Simulation summary

* La₀.₅Bi₀.₅ScO₃/KTa₀.₂₅Sb₀.₇₅O₃ heterostructure, (001) orientation, at the in-plane lattice constant of La₀.₅Bi₀.₅ScO₃: a dielectric-dependent hybrid + spin-orbit coupling (remark: this method failed a lab check: barrier for electrons) conduction band offset (KTa₀.₂₅Sb₀.₇₅O₃ relative to La₀.₅Bi₀.₅ScO₃) -2.534 eV
* AlInN₂(110) [wurtzite (10-10)] on a GeS₂(001) substrate: r2SCAN+rVV10 with HSE06 band edges valence band offset (AlInN₂ relative to GeS₂) 0.97 eV, conduction band offset (AlInN₂ relative to GeS₂) 0.03 eV
* film of VZn₃ on AlSb(001): r2SCAN with HSE06 band edges (remark: this method failed its lab check) electron barrier height 1.23 eV, hole barrier height 0.34 eV
* film of a-La₀.₈Nb₀.₂O₁.₇ on GaN: r²SCAN (remark: a learned potential made the glass) gate dielectric density 5.652 g/cc, insulator ε∞ 4.124